Crystal, Symmetry, Case, Theory, Result
Ga₃As₂Sb, "Cc, No. 9", "(0 1 0)-oriented surface, 10.7 Å thick film", PBEsol, average distance from each atom to its closest neighbor 2.469 Å; geometric slab thickness excluding atomic radii 9.107 Å; separation of the closest pair of atoms 2.390 Å
MoC, F-43m, "(110) surface, 4.9 Å film", PBEsol, average distance from each atom to its closest neighbor 1.952 Å; geometric slab thickness excluding atomic radii 3.705 Å; separation of the closest pair of atoms 1.903 Å
ilmenite NiTiO3, R-3, "(10-11) surface, 8.4 Å film", PBE, average distance from each atom to its closest neighbor 1.868 Å; geometric slab thickness excluding atomic radii 7.790 Å; separation of the closest pair of atoms 1.757 Å
WO₂ (tungsten dioxide), "P6₃/mmc, No. 194", "freestanding sheet, 2 ML", rev-vdW-DF2, average distance from each atom to its closest neighbor 2.051 Å; thickness excluding van der Waals radii 7.532 Å; avg. interlayer spacing 5.053 Å
SiC (silicon carbide), "R3m, No. 160", "(112̄0)-oriented surface, 4.6 Å thick film", PBEsol, average distance from each atom to its closest neighbor 1.714 Å; geometric slab thickness excluding atomic radii 3.222 Å; separation of the closest pair of atoms 1.378 Å
Ti₂CN, "R3̄m, No. 166", "(101̄0)-oriented surface, 4.3 Å thick film", PBEsol, average distance from each atom to its closest neighbor 1.962 Å; geometric slab thickness excluding atomic radii 3.900 Å; separation of the closest pair of atoms 1.846 Å
SO₆I₂, "C2/c, No. 15", "freestanding sheet, number of layers: 1", PBE+D3(BJ), average distance from each atom to its closest neighbor 1.723 Å; thickness excluding van der Waals radii 1.808 Å; lattice parameter along the a axis 4.676 Å; unit-cell parameter b 15.32 Å
LaYO₃ (lanthanum yttrium oxide), "P3m1, No. 156", "(112̄0)-oriented surface, 7.6 Å thick film", PBEsol, average distance from each atom to its closest neighbor 2.206 Å; geometric slab thickness excluding atomic radii 5.918 Å; separation of the closest pair of atoms 2.128 Å
CdInAlO₄, "R3m, No. 160", "(112̄0)-oriented surface, 5.0 Å thick film", PBEsol, average distance from each atom to its closest neighbor 1.942 Å; geometric slab thickness excluding atomic radii 3.867 Å; separation of the closest pair of atoms 1.768 Å
VNbO₄, "I4₁md, No. 109", "(1 1 0)-oriented surface, 4.7 Å thick film", r²SCAN, average distance from each atom to its closest neighbor 1.861 Å; geometric slab thickness excluding atomic radii 4.397 Å; separation of the closest pair of atoms 1.822 Å
La₄N₂S₃, "Pnnm, No. 58", "(1 0 0)-oriented surface, 6.8 Å thick film", PBE, average distance from each atom to its closest neighbor 2.517 Å; geometric slab thickness excluding atomic radii 8.610 Å; separation of the closest pair of atoms 2.280 Å
VTiCN, "R3m, No. 160", "(112̄0)-oriented surface, 8.8 Å thick film", PBEsol, average distance from each atom to its closest neighbor 1.986 Å; geometric slab thickness excluding atomic radii 7.469 Å; separation of the closest pair of atoms 1.903 Å
orthorhombic lanthanum gallate, -, "(0 0 1)-oriented surface, 5.5 Å thick film", PBEsol, average distance from each atom to its closest neighbor 2.015 Å; geometric slab thickness excluding atomic radii 4.594 Å; separation of the closest pair of atoms 1.891 Å
ZrTe₅ (zirconium pentatelluride), "Cmcm, No. 63", "freestanding sheet, number of layers: 1", PBE+D3(BJ), average distance from each atom to its closest neighbor 2.890 Å; thickness excluding van der Waals radii 5.261 Å; lattice parameter along the a axis 3.989 Å; unit-cell parameter b 13.55 Å
CsCl-type ScAg, -, "(1 1 0)-oriented surface, 9.7 Å thick film", PBE, average distance from each atom to its closest neighbor 2.887 Å; geometric slab thickness excluding atomic radii 7.248 Å; separation of the closest pair of atoms 2.865 Å
In₂Al₃As₄Sb, "R3m, No. 160", "(112̄0)-oriented surface, 4.3 Å thick film", PBE, average distance from each atom to its closest neighbor 2.494 Å; geometric slab thickness excluding atomic radii 3.005 Å; separation of the closest pair of atoms 2.418 Å
PtAg3, Pm-3m, "(111) surface, 6.9 Å film", PBEsol, average distance from each atom to its closest neighbor 2.802 Å; geometric slab thickness excluding atomic radii 4.666 Å; separation of the closest pair of atoms 2.765 Å
K₅Cl₄Br, "R3̄m, No. 166", "(112̄0)-oriented surface, 9.1 Å thick film", PBE, average distance from each atom to its closest neighbor 3.098 Å; geometric slab thickness excluding atomic radii 7.179 Å; separation of the closest pair of atoms 3.071 Å
CuScAsCl, "R3m, No. 160", "freestanding sheet, number of layers: 1", PBE+D3(BJ), average distance from each atom to its closest neighbor 2.476 Å; thickness excluding van der Waals radii 4.021 Å; lattice parameter along the a axis 3.805 Å
Au₂SnTe₃, "Imm2, No. 44", "(1 0 0)-oriented surface, 6.8 Å thick film", PBEsol, average distance from each atom to its closest neighbor 2.686 Å; geometric slab thickness excluding atomic radii 5.094 Å; separation of the closest pair of atoms 2.643 Å
CdCl₂ (cadmium chloride), "R3̄m, No. 166", "freestanding sheet, 2 ML", r²SCAN+D3(BJ), average distance from each atom to its closest neighbor 2.643 Å; thickness excluding van der Waals radii 8.785 Å; avg. interlayer spacing 5.887 Å
HfTiN₂, "P4/mmm, No. 123", "(1 1 0)-oriented surface, 4.3 Å thick film", LDA, average distance from each atom to its closest neighbor 2.089 Å; geometric slab thickness excluding atomic radii 2.270 Å; separation of the closest pair of atoms 2.068 Å
InAlAsSb, "R3m, No. 160", "(112̄0)-oriented surface, 5.9 Å thick film", PBE, average distance from each atom to its closest neighbor 2.687 Å; geometric slab thickness excluding atomic radii 4.928 Å; separation of the closest pair of atoms 2.484 Å
NiCu₂, -, "(010) thin film, roughly 11 Å in thickness, outermost Cu sites occupied by Ag", PBEsol, average distance from each atom to its closest neighbor 2.453 Å; thickness excluding van der Waals radii 9.446 Å; substituent–host nearest-neighbor distance in the film 2.461 Å
InGa₂Sb₃, "Imm2, No. 44", "(1 0 0)-oriented surface, 4.4 Å thick film", PBEsol, average distance from each atom to its closest neighbor 2.642 Å; geometric slab thickness excluding atomic radii 2.824 Å; separation of the closest pair of atoms 2.607 Å
B1 lead sulfide, -, "(1 1 0)-oriented surface, 18.8 Å thick film", PBEsol, average distance from each atom to its closest neighbor 2.836 Å; geometric slab thickness excluding atomic radii 16.53 Å; separation of the closest pair of atoms 2.764 Å
rock-salt tantalum carbide, -, "(0 0 1)-oriented surface, 13.4 Å thick film", PBE, average distance from each atom to its closest neighbor 2.182 Å; geometric slab thickness excluding atomic radii 11.33 Å; separation of the closest pair of atoms 2.079 Å
Co₂Ag, "I4/mmm, No. 139", "(1 1 0)-oriented surface, 7.5 Å thick film", PBEsol, average distance from each atom to its closest neighbor 2.392 Å; geometric slab thickness excluding atomic radii 5.992 Å; separation of the closest pair of atoms 2.246 Å
SrBiO₂Br, "Cmcm, No. 63", "(1 0 0)-oriented surface, 5.9 Å thick film", PBE, average distance from each atom to its closest neighbor 2.419 Å; geometric slab thickness excluding atomic radii 9.015 Å; separation of the closest pair of atoms 2.083 Å
TaMoGe₂Si₂, "C2/m, No. 12", "(1 0 0)-oriented surface, 16.3 Å thick film", PBEsol, average distance from each atom to its closest neighbor 2.629 Å; geometric slab thickness excluding atomic radii 14.88 Å; separation of the closest pair of atoms 2.527 Å
Au5CuSn6, C2/m, "(100) surface, 13.2 Å film", PBEsol, average distance from each atom to its closest neighbor 2.729 Å; geometric slab thickness excluding atomic radii 11.66 Å; separation of the closest pair of atoms 2.608 Å
MgHf₂N₃I, "P4/mmm, No. 123", "(1 1 0)-oriented surface, 9.0 Å thick film", PBE, average distance from each atom to its closest neighbor 2.272 Å; geometric slab thickness excluding atomic radii 9.431 Å; separation of the closest pair of atoms 2.058 Å